Calculated properties

Compound & Symmetry & System & Theory & Remark & Result \\
\hline
FHf9N5Zr3 & P1, No. 1 & far pair & DFT (r2SCAN) & - & density of states within about 0.4 eV of the Fermi energy 0.522 states/eV per atom \\
CuIn4Pt2 & R-3m, No. 166 & - & hybrid DFT (HSE06) & - & density of states within about 0.4 eV of the Fermi energy 0.386 states/eV per atom \\
CaCuSn & Pnma & Pb substituting for Sn, 1 in 8 & DFT (r2SCAN) & - & density of states within about 0.4 eV of the Fermi energy 0.400 states/eV per atom \\
Au2Mg8Pd & Immm, No. 71 & indium incorporated on the magnesium sublattice (next to 2 Au, 8 Mg and 2 Pd), 1 in 32 & SOGGA & - & density of states within about 0.4 eV of the Fermi energy 0.331 states/eV per atom \\
Ir3O8Ru & R-3, No. 148 & neutral antisite ruthenium on the iridium sublattice, 24-atom cell & DFT (r2SCAN) & - & density of states within about 0.4 eV of the Fermi energy 0.581 states/eV per atom \\
Ag2La5Sn & I4/mcm, No. 140 & potassium incorporated on the lanthanum sublattice (12-fold site), 1 in 20 & DFT (r2SCAN) & - & density of states within about 0.4 eV of the Fermi energy 1.152 states/eV per atom \\
CrMnNb2 & P4/mmm, No. 123 & - & BLYP & - & density of states within about 0.4 eV of the Fermi energy 0.747 states/eV per atom \\
C5Si4Ta & P3m1, No. 156 & bismuth incorporated on the tantalum sublattice, 1 in 4 & WC & - & density of states within about 0.4 eV of the Fermi energy 0.184 states/eV per atom \\
Ca2CuNiSi4 & Imm2, No. 44 & - & DFT (LDA) & - & density of states within about 0.4 eV of the Fermi energy 0.286 states/eV per atom \\
Mg4La2IrCu & Amm2 & neutral Mg vacancy (next to 2 Cu, 1 Ir, 5 La and 4 Mg), 24-atom cell & BLYP & - & density of states within about 0.4 eV of the Fermi energy 0.658 states/eV per atom \\
ordered Si0.5Ge0.125Sn0.375 & P3m1, No. 156 & - & DFT (PBEsol) & - & density of states within about 0.4 eV of the Fermi energy 0.060 states/eV per atom \\
Ca3Mg4 & P63/m, No. 176 & - & hybrid DFT (HSE06) & - & density of states within about 0.4 eV of the Fermi energy 0.623 states/eV per atom \\
AlGaPt2Zr2 & P-6m2, No. 187 & - & DFT (r2SCAN) & - & density of states within about 0.4 eV of the Fermi energy 0.636 states/eV per atom \\
IrSn2 & Fm-3m, No. 225 & silver incorporated on the tin sublattice, 1 in 16 & DFT (PBEsol) & - & density of states within about 0.4 eV of the Fermi energy 0.482 states/eV per atom \\
Sc4IrNiCu2 & R-3m & neutral Ir vacancy, 32-atom cell & HSEsol & - & density of states within about 0.4 eV of the Fermi energy 0.522 states/eV per atom \\
Al7Ti & Fm-3m, No. 225 & neutral aluminum vacancy (next to 12 Al), 32-atom cell & DFT (r2SCAN) & - & density of states within about 0.4 eV of the Fermi energy 0.556 states/eV per atom \\
MoN2V & P-6m2, No. 187 & antimony incorporated on the vanadium sublattice, 1 in 9 & DFT (PBEsol) & - & density of states within about 0.4 eV of the Fermi energy 0.475 states/eV per atom \\
In2Se (indium(I) selenide) & P63/mmc, No. 194 & - & DFT (PBEsol) & doubtful & density of states within about 0.4 eV of the Fermi energy 0.307 states/eV per atom \\
Fe2S2Tl & I4/mmm, No. 139 & cobalt incorporated on the iron sublattice, 1 in 10 & MS0 & - & density of states within about 0.4 eV of the Fermi energy 0.518 states/eV per atom \\
Cu2In2NiPdZr2 & P-4m2, No. 115 & cobalt incorporated on the copper sublattice (site 2 of 2), 1 in 8 & DFT (r2SCAN) & - & density of states within about 0.4 eV of the Fermi energy 0.407 states/eV per atom; spin polarization near E_F 1.85 %; cell spin magnetic moment 1.827 μB; maximum site-projected spin moment 1.739 μB \\
AlBa2Te4 & P21/m, No. 11 & - & optB88-vdW & doubtful & density of states within about 0.4 eV of the Fermi energy 0.051 states/eV per atom \\
Ba2Ge4IrPt3 & P-4m2, No. 115 & neutral platinum vacancy (4-fold site), 30-atom cell & r2SCAN+SOC & - & density of states within about 0.4 eV of the Fermi energy 0.479 states/eV per atom \\
post-perovskite calcium iridate & - & antimony incorporated on the iridium sublattice, 1 in 6 & r2SCAN+rVV10 & - & density of states within about 0.4 eV of the Fermi energy 0.415 states/eV per atom \\
CTaTi3 & C2/m, No. 12 & - & DFT (r2SCAN) & - & density of states within about 0.4 eV of the Fermi energy 0.880 states/eV per atom \\